Simulation summary

C$_{10}$H$_{9}$BrCuNS (P$\bar{1}$, No. 2) | r2SCAN+rVV10 | elastic stiffness constant C$_{11}$: 18.6 GPa | elastic stiffness constant C$_{12}$: 4.8 GPa | elastic stiffness constant C$_{13}$: 5.7 GPa | elastic stiffness constant C$_{22}$: 25.1 GPa | elastic stiffness constant C$_{23}$: 13.5 GPa | elastic stiffness constant C$_{33}$: 22.5 GPa
Cu1 Fe1 Mn1 Te3 (P2$_{1}$/m, No. 11) | r2SCAN+rVV10 | elastic stiffness constant C$_{44}$: 16.5 GPa | elastic stiffness constant C$_{55}$: 18.3 GPa | elastic stiffness constant C$_{66}$: 12.7 GPa | elastic stiffness constant C$_{15}$: 4.6 GPa | elastic stiffness constant C$_{25}$: 3.4 GPa | elastic stiffness constant C$_{35}$: 13.1 GPa
alpha-Hg2MoO4 (C2/c) | r2SCAN+rVV10 | elastic stiffness constant C$_{46}$: -0.4 GPa
Ga3 In12 Sn1 (Pmmm, No. 47) | r2SCAN meta-GGA | elastic stiffness constant C$_{44}$: -0.3 GPa | elastic stiffness constant C$_{55}$: 16.0 GPa | elastic stiffness constant C$_{66}$: 1.8 GPa
Cu6 F11 O1 (P1, No. 1) | r2SCAN meta-GGA | elastic stiffness constant C$_{11}$: 137 GPa | elastic stiffness constant C$_{12}$: 84.5 GPa | elastic stiffness constant C$_{13}$: 82.3 GPa | elastic stiffness constant C$_{22}$: 189 GPa | elastic stiffness constant C$_{23}$: 29.6 GPa | elastic stiffness constant C$_{33}$: 209 GPa
Co2TiGa (Fm-3m) | r2SCAN meta-GGA | elastic stiffness constant C$_{11}$: 285 GPa | elastic stiffness constant C$_{12}$: 122 GPa | elastic stiffness constant C$_{44}$: 135 GPa
Bi4 Cu3 La3 (I$\bar{4}$3d, No. 220) | r2SCAN+rVV10 | elastic stiffness constant C$_{11}$: 134 GPa | elastic stiffness constant C$_{12}$: 38.8 GPa | elastic stiffness constant C$_{44}$: 47.1 GPa
Al2 Cu9 Y3 (Immm, No. 71) | r2SCAN meta-GGA | elastic stiffness constant C$_{44}$: 46.0 GPa | elastic stiffness constant C$_{55}$: 29.9 GPa | elastic stiffness constant C$_{66}$: 46.8 GPa
La2 Mo1 O12 Te3 (Pnma, No. 62) | r2SCAN meta-GGA | elastic stiffness constant C$_{11}$: 81.0 GPa | elastic stiffness constant C$_{12}$: 40.6 GPa | elastic stiffness constant C$_{13}$: 38.2 GPa | elastic stiffness constant C$_{22}$: 114 GPa | elastic stiffness constant C$_{23}$: 31.0 GPa | elastic stiffness constant C$_{33}$: 69.1 GPa
orthorhombic SrCuO$_{2}$ | r2SCAN meta-GGA | elastic stiffness constant C$_{44}$: 82.0 GPa | elastic stiffness constant C$_{55}$: 36.2 GPa | elastic stiffness constant C$_{66}$: 22.0 GPa
AgSe (C2/c) | r2SCAN meta-GGA | elastic stiffness constant C$_{11}$: 101 GPa | elastic stiffness constant C$_{12}$: 42.2 GPa | elastic stiffness constant C$_{13}$: 64.4 GPa | elastic stiffness constant C$_{22}$: 32.7 GPa | elastic stiffness constant C$_{23}$: 31.8 GPa | elastic stiffness constant C$_{33}$: 78.8 GPa
YIrF7 (P21/c) | r2SCAN meta-GGA | elastic stiffness constant C$_{46}$: -20.7 GPa